Computed values

## ZnSnS<sub>2</sub> (R3m, no. 160), (0001)-plane biaxial strain: +2.4%
rev-vdW-DF2 results
remark: doubtful
strain component in the direction normal to (0001): -1.473 %

## FeCrCN (P3m1, no. 156), (0001)-plane biaxial strain: -2.4%
PBE results
cell length a: 3.234 Å
lattice parameter c: 4.239 Å
calculated density: 5.790 g cm⁻³
mean distance to the closest neighbouring atom: 1.878 Å
shortest N–X distance (X in the first shell): 1.867 Å
maximum first-shell bond length around nitrogen: 2.351 Å

## ordered GeSe<sub>0.25</sub>Te<sub>0.75</sub> (C2/m, no. 12)
PET-MAD-S 1.6 (machine-learned potential) results
ΔE<sub>f</sub>: -0.03 eV per atom

## ordered In<sub>0.5</sub>Ga<sub>0.5</sub>P (P3m1, no. 156)
GFN1-xTB (tight binding) results
lowest optical-branch frequency at the BZ center (negative for an imaginary mode): 54.51 cm^-1

## GdBi (Fm-3m), +0.8% biaxial strain in the (111) plane
PBEsol results
calculated electronic band gap: 0.00 eV

## TiSiC<sub>2</sub> (Pm, no. 6), Pm configuration, 67% heteroatomic pairs
PBE0 results
remark: doubtful: it includes the strain energy of another functional's geometry
energy relative to the R3m ordering: 39.76 meV/atom

## titanium dioxide (TiO<sub>2</sub>) (P4<sub>2</sub>/nmc, no. 137), with the lattice vectors of ZrO<sub>2</sub>
rigid-ion Morse (force field) results
lowest optical-branch frequency at the BZ center (negative for an imaginary mode): 150.0 cm^-1

## K<sub>3</sub>Cl<sub>2</sub>Br (I4/mmm, no. 139), +1% uniaxial strain parallel to [110]
HSE06@PBE results
calculated direct band gap: 5.942 eV

## CuAgEu<sub>2</sub>As<sub>2</sub> (P-6m2, no. 187)
MACE-MPA-0 (machine-learned potential) results
bulk modulus B: 56 GPa

## GeSi<sub>2</sub>O<sub>6</sub> (C222, no. 21), under 6 GPa pressure
HSE06 results
calculated direct band gap: 6.770 eV

## Zn<sub>3</sub>S<sub>2</sub>Se (C222, no. 21), under uniaxial strain of +2.4% in the [010] direction, other dimensions fixed
Stillinger-Weber (force field) results
remark: doubtful: it relaxed to a cell whose proportions differ from the given one's by over 8%
strain energy: 2.617 meV/atom
longitudinal stress in uniaxial tension (+) or compression (−): 1.651 GPa

## Mo2S3Se, sheet
HSEsol results
calculated direct band gap: 2.236 eV